| Formula | Symmetry | Case | Functional | Remark | Result | measured |
|---|---|---|---|---|---|---|
| AlFeMnW | F-43m | - | DFT (PBEsol) | - | E_form -0.29 eV/atom | - |
| LaIr2Ga2 | I4/mmm | Pb substituting for Ga, 1 in 10 | hybrid DFT (HSE06) | - | substitution energy E_sub 1.67 eV | - |
| Co6Ti5Zn(0 0 1) slab | Immm | 6.2 Å thick layer | DFT (r2SCAN) | doubtful | net spin moment 0.17 Bohr magnetons per atom | - |
| Y8InSe4 | I4/m | - | HISS | - | DOS near E_F (about ±0.4 eV) 0.457 states/eV per atom | - |
| MoReSe6Ta | - | bromine on the selenium site (Br_Se) (next to 1 Mo and 2 Re) in a sheet, substituted fraction x = 1/18 | DFT (PBEsol) | doubtful | EA 3.99 eV | - |
| ferroelectric LiNbO3 | R3c | selenium on the niobium site (Se_Nb), substituted fraction x = 1/8 | DFT (r2SCAN) | - | substitution energy E_sub 9.10 eV | - |
| NiAs-type BaO(11-20) slab | P63/mmc | 3.7 Å thick layer | hybrid DFT (HSE06) | - | computed VBM–CBM gap 1.97 eV | bulk BaO (rocksalt, Fm-3m): band gap = 4.0 eV |
| Zr2TiAl3 | P63/mmc | (10-10) surface, 4.7 Å film | r2SCAN+SOC | - | workfunction 3.86 eV | - |
| Hf2PSe2 | R-3m | sheet, 2 layers | HSE06+D3(BJ) | - | computed VBM–CBM gap 0.00 eV | - |
| Al2GaNiRh2Ti3 | Amm2 | - | PET-OMat-S (machine-learned potential) | - | compression modulus 147 GPa | - |
| RuSc2Zn4 | P4/nmm | - | DFT (PBEsol) | - | DOS near E_F (about ±0.4 eV) 0.286 states/eV per atom | - |
| Fe4MgTi | F-43m | zinc on the magnesium site (Zn_Mg), substituted fraction x = 1/4 | PET-OMat-S (machine-learned potential) | - | substitution energy E_sub -0.10 eV | - |